DFT results

Pt3Se2S4, two-dimensional crystal by hybrid DFT (HSE06) (remark: doubtful: it includes the strain energy of another functional's geometry) => E_mix (reference: PtSe2 and PtS2 sheets of the same type) 4.874 meV/atom